[LAK on r2SCAN geometries] a-InGaZnO (In:Ga:Zn = 2:1:2), O atom (bonded to 2 In and 2 Ga; 3.51 Å from the defect) at interstitial H (charge +1; as a hydroxyl; nearest metals In at 2.5 Å, Ga at 2.7 Å, In at 2.7 Å, In at 2.9 Å and Ga at 2.9 Å) (remark: such values missed their lab check; a learned potential made the glass): quadrupole coupling C_Q of ¹⁷O = -2.13 MHz
[LAK on r2SCAN geometries] amorphous InGaZnO4 of low density (4.75 g/cm³), O atom (bonded to 1 In, 1 Ga and 1 Zn at 1.81 to 2.13 Å), defect-free, quenched sample 8 (remark: such values missed their lab check; a learned potential made the glass): quadrupole coupling C_Q of ¹⁷O = 5.22 MHz
[LAK on r2SCAN geometries] a-GaZnO (Ga:Zn = 1:2), O atom (bonded to 1 Ga and 2 Zn; 2.94 Å from the defect) at an O vacancy (charge 0; the missing O was bonded to 1 Ga and 2 Zn; nearest metals Zn at 1.4 Å, Ga at 1.5 Å, Zn at 2.2 Å, Ga at 3.2 Å and Ga at 3.5 Å) (remark: such values missed their lab check; a learned potential made the glass; the sign means little, as η is near 1): quadrupole coupling C_Q of ¹⁷O = -3.83 MHz
[HSE06 on r2SCAN geometries] amorphous In-Ga-Zn oxide (In:Ga:Zn = 1:1:2), O atom (bonded to 1 In, 1 Ga and 1 Zn; 2.72 Å from the defect) at an O vacancy holding two H (charge 0; as two H on metals; the missing O was bonded to 1 In, 1 Ga and 2 Zn; nearest metals In at 1.9 Å, Zn at 2.4 Å, Zn at 2.4 Å, Ga at 2.7 Å and Zn at 3.4 Å) (remark: such values missed their lab check; a learned potential made the glass; includes a lasting rearrangement of the glass; the sign means little, as η is near 1): quadrupole coupling C_Q of ¹⁷O = 3.67 MHz